First-principles data

[rev-vdW-DF2 with spin-orbit coupling] monolayer H-MoTe2 on a polar monolayer of α-In2Se3, 2×2 on √3×√3 cells, rotated by 30°, the polar layer strained to fit, the polar layer's dipole away from H-MoTe2, which lies on its sixfold side (remark: not checked against measurements; rough, as the gap is nearly or fully closed): valence band edge of H-MoTe2 relative to the vacuum below the polar layer = -4.350 eV, conduction band offset (H-MoTe2's edge minus the polar layer's) = 1.153 eV, conduction band edge of H-MoTe2 relative to the vacuum below the polar layer = -3.330 eV
[scalar-relativistic ωB97M-V] free pair of neutral tellurium and tungsten atoms, lowest-energy electronic solution found, classical scattering integral over the repulsive part of the pair potential, energy as ECM (remark: not checked against measurements): momentum-transfer cross section (at 100 eV) = 5.77 Å², momentum-transfer cross section (at 300 eV) = 3.71 Å², momentum-transfer cross section (at 1000 eV) = 2.11 Å², momentum-transfer cross section (at 3000 eV) = 1.19 Å²
[DFT-LDA] polar o-HfO2 co-doped on the cation sublattice with Y (6.25%) and Ta (6.25%), single-domain (001) epitaxial film at -2% in-plane biaxial strain, single Hf28Y2Ta2O64 SQS, 1 ∥ long axis, 3 ∥ polarization defined relative to the fluorite phase (remark: not checked against measurements): piezoelectric constant d33,f of a clamped film (along its normal) = -2.26 pm/V
[RPBE on rescaled r²SCAN geometries] Mo3Al (space group Pm-3n), free-standing (100) slab, 0.19 nm thick,, 1 atomic layer, both faces Al/Mo-terminated (remark: not checked against measurements): excess energy over the bulk crystal (0 K, surplus atoms referred to Al metal) = 2.455 eV/atom, excess energy per nominal surface area (0 K, surplus atoms referred to Al metal) = 2.37 J/m²